compound	system	theory	remark	Ru 3d5/2 binding energy (referenced to the Fermi level, calibrated to one measured line) [eV]	XPS chemical shift of Ru 3d5/2 from the substrate component [eV]
bare Ru(0001)	surface Ru atom (bonded to 9 Ru, and to N of the adsorbate; level with the adsorbate-free surface's top heavy atom; one of 3 alike) beside intact adsorbed benzotriazole, coverage 0.99 per nm²	RPBE ΔSCF on r2SCAN+rVV10 geometries	its lab check passed, but had no case like this	279.73	-0.27